Q: What does a collision-limit estimate on ωB97M-V//PBE0-D3(BJ) give for the gas-phase reaction Y(NiPr2)3 → Y(NiPr2)2 + NiPr2 (remark: not checked against measurements)?
A: The log10 of the upper limit to the high-pressure-limit rate constant (s⁻¹) at 200 °C is -21.2, the log10 of the upper limit to the high-pressure-limit rate constant (s⁻¹) at 300 °C is -13.8 and the log10 of the upper limit to the high-pressure-limit rate constant (s⁻¹) at 400 °C is -8.6.

Task: estimate the a collision-limit estimate on r2SCAN-D4//PBE0-D3(BJ) result for the gas-phase reaction GeH3 → GeH2 + H (remark: not checked against measurements).
Answer: log10 of the upper limit to the high-pressure-limit rate constant (s⁻¹) at 200 °C -12.7, log10 of the upper limit to the high-pressure-limit rate constant (s⁻¹) at 300 °C -7.6 and log10 of the upper limit to the high-pressure-limit rate constant (s⁻¹) at 400 °C -4.1

Task: estimate the a collision-limit estimate on r2SCAN-D4//PBE0-D3(BJ) result for the gas-phase reaction Se(tBu)Cl → SeCl + tBu (remark: not checked against measurements).
Answer: log10 of the upper limit to the high-pressure-limit rate constant (s⁻¹) at 200 °C -5.6, log10 of the upper limit to the high-pressure-limit rate constant (s⁻¹) at 300 °C -1.3 and log10 of the upper limit to the high-pressure-limit rate constant (s⁻¹) at 400 °C 1.7

Q: What does a collision-limit estimate on r2SCAN-D4//PBE0-D3(BJ) give for the gas-phase reaction TaF4(OiPr) → TaF4 + OiPr (remark: not checked against measurements)?
A: The log10 of the upper limit to the high-pressure-limit rate constant (s⁻¹) at 200 °C is -29.8, the log10 of the upper limit to the high-pressure-limit rate constant (s⁻¹) at 300 °C is -21.3 and the log10 of the upper limit to the high-pressure-limit rate constant (s⁻¹) at 400 °C is -15.3.

Task: estimate the a collision-limit estimate on ωB97M-V//PBE0-D3(BJ) result for the gas-phase reaction BMe2(NMe2) → BMe2 + NMe2 (remark: not checked against measurements).
Answer: log10 of the upper limit to the high-pressure-limit rate constant (s⁻¹) at 200 °C -37.0, log10 of the upper limit to the high-pressure-limit rate constant (s⁻¹) at 300 °C -27.1 and log10 of the upper limit to the high-pressure-limit rate constant (s⁻¹) at 400 °C -20.1

Task: estimate the a collision-limit estimate on r2SCAN-D4//PBE0-D3(BJ) result for the gas-phase reaction Ga(hfac)3 → Ga(hfac)2 + hfac (hfac: hexafluoroacetylacetonato) (remark: not checked against measurements).
Answer: log10 of the upper limit to the high-pressure-limit rate constant (s⁻¹) at 200 °C -20.0, log10 of the upper limit to the high-pressure-limit rate constant (s⁻¹) at 300 °C -12.7 and log10 of the upper limit to the high-pressure-limit rate constant (s⁻¹) at 400 °C -7.6

Task: estimate the a collision-limit estimate on ωB97M(2)//PBE0-D3(BJ) result for the gas-phase reaction P(NHMe)3 → P(NHMe)2 + NHMe (remark: not checked against measurements).
Answer: log10 of the upper limit to the high-pressure-limit rate constant (s⁻¹) at 200 °C -16.4, log10 of the upper limit to the high-pressure-limit rate constant (s⁻¹) at 300 °C -10.1 and log10 of the upper limit to the high-pressure-limit rate constant (s⁻¹) at 400 °C -5.7

Task: estimate the a collision-limit estimate on PBE0-D3(BJ) result for the gas-phase reaction Zr(MeCp)2Me(OMe) → Zr(MeCp)2(OMe) + Me (remark: not checked against measurements).
Answer: log10 of the upper limit to the high-pressure-limit rate constant (s⁻¹) at 200 °C -7.7, log10 of the upper limit to the high-pressure-limit rate constant (s⁻¹) at 300 °C -3.2 and log10 of the upper limit to the high-pressure-limit rate constant (s⁻¹) at 400 °C 0.0

Q: What does a collision-limit estimate on ωB97M-V//PBE0-D3(BJ) give for the gas-phase reaction [V(SMe)4]2 → 2 V(SMe)4 (remark: not checked against measurements; a ground state's spin is unsure)?
A: The log10 of the upper limit to the high-pressure-limit rate constant (s⁻¹) at 200 °C is 8.5, the log10 of the upper limit to the high-pressure-limit rate constant (s⁻¹) at 300 °C is 10.4 and the log10 of the upper limit to the high-pressure-limit rate constant (s⁻¹) at 400 °C is 11.7.

Q: What does a collision-limit estimate on CCSD(T)//PBE0-D3(BJ) give for the gas-phase reaction Bi(CF3)Cl2 → BiCl2 + CF3 (remark: not checked against measurements)?
A: The log10 of the upper limit to the high-pressure-limit rate constant (s⁻¹) at 200 °C is -1.7, the log10 of the upper limit to the high-pressure-limit rate constant (s⁻¹) at 300 °C is 1.9 and the log10 of the upper limit to the high-pressure-limit rate constant (s⁻¹) at 400 °C is 4.4.

Task: estimate the a collision-limit estimate on ωB97M-V//PBE0-D3(BJ) result for the gas-phase reaction Cu(hfac)2(NMe3) → Cu(hfac)2 + NMe3 (hfac: hexafluoroacetylacetonato) (remark: not checked against measurements).
Answer: log10 of the upper limit to the high-pressure-limit rate constant (s⁻¹) at 200 °C 9.2, log10 of the upper limit to the high-pressure-limit rate constant (s⁻¹) at 300 °C 10.8 and log10 of the upper limit to the high-pressure-limit rate constant (s⁻¹) at 400 °C 11.9

Task: estimate the a collision-limit estimate on CCSD(T)//PBE0-D3(BJ) result for the gas-phase reaction GaCl2(dmp) → GaCl2 + dmp (dmp: 3-dimethylaminopropyl) (remark: not checked against measurements).
Answer: log10 of the upper limit to the high-pressure-limit rate constant (s⁻¹) at 200 °C -25.4, log10 of the upper limit to the high-pressure-limit rate constant (s⁻¹) at 300 °C -17.3 and log10 of the upper limit to the high-pressure-limit rate constant (s⁻¹) at 400 °C -11.6

Q: What does a collision-limit estimate on CCSD(T)//PBE0-D3(BJ) give for the gas-phase reaction SiH3Br → SiH2Br + H (remark: not checked against measurements)?
A: The log10 of the upper limit to the high-pressure-limit rate constant (s⁻¹) at 200 °C is -24.9, the log10 of the upper limit to the high-pressure-limit rate constant (s⁻¹) at 300 °C is -17.5 and the log10 of the upper limit to the high-pressure-limit rate constant (s⁻¹) at 400 °C is -12.3.

Task: estimate the a collision-limit estimate on CCSD(T)//PBE0-D3(BJ) result for the gas-phase reaction AsH2(NHtBu) → AsH2 + NHtBu (remark: not checked against measurements).
Answer: log10 of the upper limit to the high-pressure-limit rate constant (s⁻¹) at 200 °C -8.4, log10 of the upper limit to the high-pressure-limit rate constant (s⁻¹) at 300 °C -3.6 and log10 of the upper limit to the high-pressure-limit rate constant (s⁻¹) at 400 °C -0.3

Task: estimate the a collision-limit estimate on ωB97M-V//PBE0-D3(BJ) result for the gas-phase reaction [Ca(acac)2]2 → 2 Ca(acac)2 (acac: acetylacetonato) (remark: not checked against measurements).
Answer: log10 of the upper limit to the high-pressure-limit rate constant (s⁻¹) at 200 °C 0.2, log10 of the upper limit to the high-pressure-limit rate constant (s⁻¹) at 300 °C 3.5 and log10 of the upper limit to the high-pressure-limit rate constant (s⁻¹) at 400 °C 5.9

Task: estimate the a collision-limit estimate on ωB97M(2)//PBE0-D3(BJ) result for the gas-phase reaction TaH5 → TaH4 + H (remark: not checked against measurements).
Answer: log10 of the upper limit to the high-pressure-limit rate constant (s⁻¹) at 200 °C -13.0, log10 of the upper limit to the high-pressure-limit rate constant (s⁻¹) at 300 °C -7.9 and log10 of the upper limit to the high-pressure-limit rate constant (s⁻¹) at 400 °C -4.3